Crystal	Space group	Functional	Remark	Result
strontium iron antimonide (SrFe6Sb)	C2/m	r2SCAN	-	largest atomic magnetic moment 2.96 μB; absolute spin polarisation at the Fermi level 54 %
iron aluminum rhodium oxide (FeAl2Rh3O9)	P63/mmc	r²SCAN+U	the magnetic order is undecided	largest atomic magnetic moment 3.65 μB; net magnetization 0.00 T
copper zinc oxide (Cu3ZnO4)	P-43n	r2SCAN	-	largest atomic magnetic moment 0.57 μB; net magnetization 0.00 T; energy of the lowest non-ferromagnetic order relative to the ferromagnetic state -30 meV per magnetic atom
Sc3Mn2Si3	Cmcm	r2SCAN	-	largest atomic magnetic moment 3.13 μB; net magnetization 0.00 T; absolute spin polarisation at the Fermi level 0.00 %; energy of the lowest non-ferromagnetic order relative to the ferromagnetic state -59 meV per magnetic atom
V2OCl4	P42/m	r²SCAN+U+rVV10	-	largest atomic magnetic moment 1.45 μB; net magnetization 0.33 T; energy of the lowest non-ferromagnetic order relative to the ferromagnetic state 1 meV per magnetic atom
LiFe2N2	P-4m2	r2SCAN	-	largest atomic magnetic moment 3.30 μB; net magnetization 0.00 T; energy of the lowest non-ferromagnetic order relative to the ferromagnetic state -389.8 meV per magnetic atom
Ca4Lu2Mn3Al9 intermetallic	C2	r2SCAN	-	largest atomic magnetic moment 3.95 μB; net magnetization 0.00 T; absolute spin polarisation at the Fermi level 0.00 %; energy of the lowest non-ferromagnetic order relative to the ferromagnetic state -143 meV per magnetic atom
Li4AgTiSi2O9	P4mm	r2SCAN	-	largest atomic magnetic moment 0.39 μB; net magnetization 0.00 T; energy of the lowest non-ferromagnetic order relative to the ferromagnetic state -65.9 meV per magnetic atom
zirconium chromium silicide (Zr8Cr7Si15)	C2	r2SCAN	-	largest atomic magnetic moment 1.94 μB; net magnetization 0.00 T; absolute spin polarisation at the Fermi level 0.00 %
niobium vanadium oxide (NbV2O6)	P21/c	r²SCAN+U	-	largest atomic magnetic moment 1.43 μB; net magnetization 0.37 T; energy of the lowest non-ferromagnetic order relative to the ferromagnetic state 2 meV per magnetic atom
manganese iron oxide (Mn3Fe8O16)	Ama2	r²SCAN+U	-	largest atomic magnetic moment 4.05 μB; net magnetization 0.51 T; energy of the lowest non-ferromagnetic order relative to the ferromagnetic state -248 meV per magnetic atom
Hf4Mn3Zn6 intermetallic	R-3m	r2SCAN	-	largest atomic magnetic moment 3.69 μB; net magnetization 0.36 T; absolute spin polarisation at the Fermi level 33 %; energy of the lowest non-ferromagnetic order relative to the ferromagnetic state 46.6 meV per magnetic atom
V4CrRh intermetallic	P-3m1	r2SCAN	-	largest atomic magnetic moment 2.52 μB; net magnetization 0.01 T; absolute spin polarisation at the Fermi level 8 %
strontium indium nitride (Sr2In3N2)	Pmmn	r2SCAN	-	largest atomic magnetic moment 0.27 μB; net magnetization 0.00 T; absolute spin polarisation at the Fermi level 0.00 %
nickel oxide (Ni3O4)	Imma	r²SCAN+U	-	largest atomic magnetic moment 1.72 μB; net magnetization 0.00 T; absolute spin polarisation at the Fermi level 100 %
lanthanum chromium oxide (La5Cr5O14)	C2/c	r²SCAN+U	-	largest atomic magnetic moment 2.68 μB; energy of the lowest non-ferromagnetic order relative to the ferromagnetic state -169 meV per magnetic atom
lanthanum niobium oxide (La2NbO5)	C2/m	r2SCAN	the magnetic order is undecided	largest atomic magnetic moment 0.15 μB; absolute spin polarisation at the Fermi level 81 %; energy of the lowest non-ferromagnetic order relative to the ferromagnetic state 0.0 meV per magnetic atom
FeOCl	Pmmn	r²SCAN+U	-	largest atomic magnetic moment 3.90 μB; net magnetization 0.00 T; energy of the lowest non-ferromagnetic order relative to the ferromagnetic state -108 meV per magnetic atom
vanadium molybdenum aluminum germanide (VMoAlGe3)	C2	r2SCAN	the magnetic order is undecided	largest atomic magnetic moment 1.06 μB; net magnetization 0.16 T; absolute spin polarisation at the Fermi level 60 %; energy of the lowest non-ferromagnetic order relative to the ferromagnetic state 0.0 meV per magnetic atom
GdIrO3	Pnma	r2SCAN	-	largest atomic magnetic moment 6.88 μB; net magnetization 0.00 T; energy of the lowest non-ferromagnetic order relative to the ferromagnetic state -1 meV per magnetic atom
magnesium cobalt selenide (Mg2CoSe3)	Cm	r²SCAN+rVV10	-	largest atomic magnetic moment 2.24 μB; net magnetization 0.00 T; absolute spin polarisation at the Fermi level 0.00 %; energy of the lowest non-ferromagnetic order relative to the ferromagnetic state -154 meV per magnetic atom
Mn2CoRh	Immm	r2SCAN	-	largest atomic magnetic moment 3.68 μB; net magnetization 0.00 T; absolute spin polarisation at the Fermi level 0.00 %; energy of the lowest non-ferromagnetic order relative to the ferromagnetic state -50 meV per magnetic atom
potassium cobalt oxide (K2CoO3)	Cmce	r2SCAN	-	largest atomic magnetic moment 2.75 μB; net magnetization 0.00 T; energy of the lowest non-ferromagnetic order relative to the ferromagnetic state -317 meV per magnetic atom
NiGe2O5	P63/mmc	r²SCAN+U	the magnetic order is undecided	largest atomic magnetic moment 1.72 μB; net magnetization 0.28 T; energy of the lowest non-ferromagnetic order relative to the ferromagnetic state 0.0 meV per magnetic atom